{"compound": "Fr2RbCmF6", "space_group": "Fm-3m", "method": "r2SCAN meta-GGA", "4p-projected electron count per Rb site in the occupied bands": 6.0, "occupied Rb 4p band center relative to the valence band maximum [eV]": -9.01, "Cm 6d electron count per atom (filled states)": 1.0, "occupied Cm 6d band center relative to the VBM [eV]": -3.94, "Cm 5f electron count per atom (filled states)": 7.1, "occupied Cm 5f band center relative to the VBM [eV]": -0.41}